Simulation summary

## SnGe4C (I-4m2), at 2 GPa
LDA results
remark: without LO-TO splitting
top zone-centre optical mode: 518 1/cm

## CaSnO3 (R-3), +1% biaxial strain in the (0001) plane
r2SCAN results
remark: without LO-TO splitting
top zone-centre optical mode: 613 1/cm

## orthorhombic TiSiO4 (No. 65), shear strain of +4.5% between the [010] and [001] directions
PBEsol results
remark: without LO-TO splitting
top zone-centre optical mode: 850 1/cm

## tetragonal Zn2GeTe4 (No. 121), +0.75% strain applied along the [100] axis
MACE-MPA-0+D3(BJ) (machine-learned potential) results
remark: without LO-TO splitting
top zone-centre optical mode: 213 1/cm

## tetragonal ordered Cs1.5Rb0.5Te (No. 115)
HSE06 results
remark: without LO-TO splitting
top zone-centre optical mode: 77 1/cm

## orthorhombic VNi5 (No. 65)
PET-OMat-S (machine-learned potential) results
remark: without LO-TO splitting
top zone-centre optical mode: 284 1/cm

## orthorhombic ordered In0.2Al0.8P (No. 44), shear strain of +6.75% between the [100] and [001] directions
PBEsol results
remark: without LO-TO splitting
top zone-centre optical mode: 446 1/cm

## orthorhombic MgSn2Bi2 (No. 36)
PBEsol results
remark: without LO-TO splitting
top zone-centre optical mode: 175 1/cm